Calculated properties

Task: estimate the GGA-PBEsol result for a (001)-oriented cobalt phosphoselenide surface [Pbca] (film thickness 16.6 Å).
Answer: γ_surf 0.82 J/m2

Q: What does PET-OMat-S (machine-learned potential) give for a (311) slab of purple plague (gold dialuminide) [Fm-3m] (film thickness 9.1 Å)?
A: The γ_surf is 1.29 J/m2.

Q: What does r2SCAN+SOC give for a (100)-oriented CaPZr surface [P4/nmm] (film thickness 14.4 Å) (remark: doubtful: it includes the strain energy of another functional's geometry)?
A: The γ_surf is 1.27 J/m2.

Task: estimate the r²SCAN result for the (10-10) surface of ScNi3Ga2 [P63/mmc] (10.5 Å film).
Answer: γ_surf 2.03 J/m2